Simulation summary

GGA-PBEsol gives Ag5Ni (Cmmm, #65) a bulk modulus of 132 GPa. PET-MAD-S 1.6 (machine-learned potential) predicts that Au3Na3H4F2 (Cm, #8) has a bulk modulus of 29 GPa. DD-RSH-CAM predicts that alpha-cristobalite SiO2 (P41212) (+1% biaxial strain in the (001) plane) has a calculated band gap of 10.8 eV. In experiments on unstrained SiO2 (amorphous), the band gap is 8.9 eV (approximate). r²SCAN+D3(BJ) gives wurtzite HgS (P63mc, #186) a density of 7.491 g/cm³, a mean distance to the nearest neighbour of 2.556 Å, a lattice constant a of 4.178 Å, a lattice constant c of 6.822 Å and a shortest distance from Hg to another atom of 2.556 Å. Experiment gives HgS (cinnabar, P3121) a density of 8.2 g/cm³. LDA (VWN) gives PtIn2 (I4/mcm) (remark: doubtful) a density of states within about 0.2 eV of the Fermi level of 0.373 states/eV per atom. GGA-PBEsol gives MgHg5S2Te4 (P3m1) a bulk modulus of 44 GPa. PET-OMAD-S (machine-learned potential) predicts that GaIn2Sc3N6 (P-3m1, #164) has a shear modulus (Hill average) of 89.78 GPa, a Young's modulus (Hill average) of 233.3 GPa, an elastic constant C11 of 356.7 GPa, an elastic constant C12 of 138.5 GPa, an elastic constant C13 of 100.3 GPa and an elastic constant C33 of 352.3 GPa. r²SCAN predicts that Ta4GeC2P (P-6m2, #187) has a calculated band gap of 0.0 eV. r²SCAN+rVV10 predicts that Au4CaBaSi4 (Cmmm, #65) has a density of states within about 0.4 eV of the Fermi level of 0.324 states/eV per atom. r²SCAN+rVV10 gives MnTiTe4 (P-3m1, #164) ([11-20]–[0001] shear strain: +2.25%) a calculated band gap of 0.0 eV. r²SCAN gives Al2GaP3 (Imm2, #44) (at 8 gigapascals) a lowest optical phonon at the zone centre (negative if imaginary) of 111.9 cm⁻¹, a mean lattice thermal conductivity at 300 K of 51.28 W/(m K) and a mean lattice thermal conductivity at 300 K with a single isotope of each element of 52.53 W/(m K). optB88-vdW gives Rh3Ir (I4/mmm, #139) an energy of formation of 0.0 eV per atom.